First-principles data

## cubic rubidium silver indium fluoride (Rb2AgInF6) [No. 225]
r2SCAN meta-GGA results
E_hull: 0.0 meV per atom
E_coh per atom: 3.82 eV/atom
density: 4.75 g cm⁻³

## rhombohedral tantalum carbide (Ta3C2) [No. 166]
r2SCAN meta-GGA results
CIE L*: 78
colour parameter a*: 1
color parameter b*: 3
C*_ab: 4

## tetragonal strontium gold germanide (SrAu4Ge3) [No. 123]
r2SCAN meta-GGA results
spectral width of the indefinite-permittivity range: 0.00 eV
avg. Im ε_inter for λ from 800 to 2500 nm: 28

## orthorhombic scandium titanium nitride (ScTi2N2) [No. 71]
r2SCAN meta-GGA results
C11: 378 GPa
C12: 85.6 GPa
C13: 84.2 GPa
C22: 473 GPa
C23: 99.1 GPa
C33: 278 GPa

## MgMn2F6 [P42/mnm]
r2SCAN+U results
average electron effective mass: 0.55 m_e

## Ca8Rh2Sn [C2/m]
r2SCAN meta-GGA results
N_3d(E_F) of Ca in states/(eV·Ca atom): 0.42
N_4d(E_F) of Rh in states/(eV·Rh atom): 0.21
N_5s(E_F) of Sn in states/(eV·Sn atom): 0.017
N_5p(E_F) of Sn in states/(eV·Sn atom): 0.50

## tetragonal iron cobalt nickel nitride (FeCo2NiN) [No. 123]
r2SCAN meta-GGA results
CIE L*: 76
colour parameter a*: 1
color parameter b*: 0.00
C*_ab: 1

## orthorhombic lanthanum gold germanide (La3AuGe2) [No. 62]
r2SCAN meta-GGA results
minimum gold–germanium bond distance d_min: 2.70 Å
minimum lanthanum–gold bond distance d_min: 3.11 Å

## tetragonal H1 Ir1 La1 Si1 [No. 129]
r2SCAN meta-GGA results
electronic density of states at the Fermi level N(E_F): 0.39 per eV per atom

## tetragonal BaCa2LaAu intermetallic [No. 123]
r2SCAN meta-GGA results
mean atomic volume: 41.6 Å3/atom

## orthorhombic C3H7CdNO6 [No. 33]
r2SCAN+rVV10 results
calculated smallest direct gap: 5.26 eV

## triclinic Al3 B1 Ca4 Cr1 O14 Si1 [No. 1]
r2SCAN+U results
valence-band hole effective mass at an angle of 2° to a: 5.0 m_e

## cubic C3H3LiMnO6 [No. 198]
r2SCAN+U+rVV10 results
lithium electric field gradient (V_zz): -0.009 ×10²¹ V/m²
EFG asymmetry (Li): 0.00
size of the Li NMR quadrupolar coupling C_Q: 0.0084 MHz
highest Li NQR frequency: 0.0042 MHz
manganese electric field gradient (V_zz): 1.71 ×10²¹ V/m²
EFG asymmetry (Mn): 0.00

## tetragonal calcium manganese phosphide (CaMn2P2) [No. 139]
r2SCAN meta-GGA results
calculated VBM–CBM gap: 0.19 eV

## BaCaTe2 [P63/mmc]
r2SCAN+rVV10 results
mean atoms-in-molecules (AIM) charge on Ba: 1.38 e
mean atoms-in-molecules (AIM) charge on Ca: 1.49 e
mean atoms-in-molecules (AIM) charge on Te: -1.43 e

## hexagonal LaAuPb intermetallic [No. 194]
r2SCAN meta-GGA results
average atomic basin volume of lanthanum from Bader analysis: 24.0 Å³
average atomic basin volume of gold from Bader analysis: 28.6 Å³
average atomic basin volume of lead from Bader analysis: 30.8 Å³

## rhombohedral GaS (gallium monosulfide) [No. 166]
r2SCAN+rVV10 shifted to the HSE06 gap results
calculated absorption edge offset above E_g: 0.37 eV
direct absorption edge (α = 10 μm⁻¹): 3.83 eV
direct optical absorption coefficient α at λ = 589 nm: 0.00 per μm
photovoltaic efficiency limit of a 0.5 μm film from direct optical transitions: 6.6 %

## UO2(O2)·4H2O [C2/c]
r2SCAN+rVV10 results
number of electrons in occupied 1s states per H atom: 0.4
band center ε_1s − E_VBM of occupied H states: -6.93 eV

## orthorhombic ordered K0.5Na0.5LiSO4 [No. 19]
r2SCAN meta-GGA results
electron DOS effective mass: 0.60 m_e
effective density of states in the conduction band at 300 K: 1.2e+19 per cm³
spacing of the two lowest CBs: 0.15 eV
m_h*: 10 m_e
m*_DOS,h: 13 m_e
valence band effective density of states N_v at 300 K: 1.2e+21 per cm³

## Nb2Se9 [C2/c]
r2SCAN+rVV10 results
effective hole mass along a direction tilted 11° from the normal to the b–c plane: 2.0 m_e
effective mass of holes at 11° to the c-axis: 6.1 m_e
hole mass along the b-axis: 7.2 m_e

## MgTiNiIr [F-43m]
r2SCAN meta-GGA results
interband imaginary permittivity ε″ at 3 eV: 17
interband imaginary permittivity ε″ at 5 eV: 8.6

## orthorhombic Ca3Pd3Cu2 intermetallic [No. 63]
r2SCAN meta-GGA results
number of electrons in occupied 4d states per Pd atom: 9.7
E_F-referenced center of mass of the occupied Pd 4d partial DOS: -2.80 eV
number of electrons in occupied 3d states per Cu atom: 9.8
E_F-referenced center of mass of the occupied Cu 3d partial DOS: -2.57 eV

## rhombohedral thallium indium gallium chloride (TlIn2GaCl6) [No. 146]
r2SCAN+rVV10 shifted to the HSE06 gap results
refractive index in the long-wavelength limit: 2.04
ε_∞: 4.16
refractive index at a wavelength of 589 nm: 2.15
birefringence in the long-wavelength limit: 0.038
birefringence at a wavelength of 589 nm: 0.040
V_d: 11

## LaY6Pd3 [Cmc21]
r2SCAN meta-GGA results
mean atomic volume: 27.7 Å3/atom